DFT results

According to r²SCAN, Y₆PtSe₃S₂ (space group C2/m) has a ρλ along the worst axis of 48.5 ×10⁻¹⁶ Ω m².

According to r²SCAN, Ca4InGe4 (space group C2/c) has a ρλ along the worst axis of 76.2 ×10⁻¹⁶ Ω m².

At the r²SCAN level, Fe2Ni3Pt (space group C2/m) shows a ρλ along the worst axis of 12.6 ×10⁻¹⁶ Ω m² and a current spin polarisation P of 81 %.

At the r²SCAN level, TiAuIn (space group P6₃/mmc) shows a ρλ along the worst axis of 22.5 ×10⁻¹⁶ Ω m².

According to r²SCAN, BaSr₂Cd₄ (space group Immm) has a ρλ along the worst axis of 25.2 ×10⁻¹⁶ Ω m².

At the r²SCAN level, Th₂MgRuTl (space group P2₁/m) shows a ρλ along the worst axis of 46.5 ×10⁻¹⁶ Ω m².

At the r²SCAN level, Li₈HgAl₂ (space group R3̄m) shows a ρλ along the worst axis of 13.7 ×10⁻¹⁶ Ω m².

At the r²SCAN level, Pd₇Pt₃Cu₂ (space group P2/m) shows a ρλ along the worst axis of 12.4 ×10⁻¹⁶ Ω m² and a current spin polarisation P of 16 %.

At the r²SCAN level, Ni₅Pd₄ (space group I4/mmm) shows a ρλ along the worst axis of 7.58 ×10⁻¹⁶ Ω m² and a current spin polarisation P of 36 %.

According to r²SCAN, ZrPd12Al3 (space group P4/mmm) has a ρλ along the worst axis of 25.6 ×10⁻¹⁶ Ω m².

According to r²SCAN, Ta₆Ru₅Rh (space group C2/m) has a ρλ along the worst axis of 26.0 ×10⁻¹⁶ Ω m².

According to r²SCAN, Pd14AgGe (space group Amm2) has a ρλ along the worst axis of 18.1 ×10⁻¹⁶ Ω m² and a current spin polarisation P of 1 %.